First-principles data

the gas-phase reaction W(OiPr)6 → W(OiPr)5 + OiPr; a collision-limit estimate on ωB97M(2)//PBE0-D3(BJ) (remark: not checked against measurements); log10 of an upper bound on the high-pressure rate constant in s⁻¹ (200 °C): -14.9; log10 of an upper bound on the high-pressure rate constant in s⁻¹ (300 °C): -8.5; log10 of an upper bound on the high-pressure rate constant in s⁻¹ (400 °C): -3.9
gas-phase reaction Sn(hfac)2 → Sn(hfac) + hfac, hfac: hexafluoroacetylacetonato; a collision-limit estimate on ωB97M-V//PBE0-D3(BJ) (remark: not checked against measurements); log10 of an upper bound on the high-pressure rate constant in s⁻¹ (200 °C): -20.7; log10 of an upper bound on the high-pressure rate constant in s⁻¹ (300 °C): -13.4; log10 of an upper bound on the high-pressure rate constant in s⁻¹ (400 °C): -8.2